First-principles data

DFT-HSE06 gives ScAlCO (space group #186) a calculated electronic band gap of 2.2 eV.

DFT-PBE gives beta-tungsten a calculated electronic band gap of 0.0 eV. When it is measured, the band gap is 0 eV (β, a metal, no gap).

DFT-HSE06 gives TlLaSe₂ (space group #166) a calculated electronic band gap of 2.1 eV.

DFT-HSE06 predicts that Li₂BaCaH₆ (space group #225) has a calculated electronic band gap of 2.8 eV.